S vacancy decorated with 2 H atoms in the interfacial region of amorphous HfO<sub>2</sub> on monolayer MoS<sub>2</sub>, 1.5 Å into the monolayer MoS2 from interface 1
functional: r²SCAN+rVV10
remark: one site in one model; the passivant doesn't stay bonded at the defect; a broken-symmetry spin state; its depth differs with its charge; the same calculation in HSE06 missed its lab check
defect level (+1/0) above the valence band edge of monolayer MoS<sub>2</sub>: 1.49 eV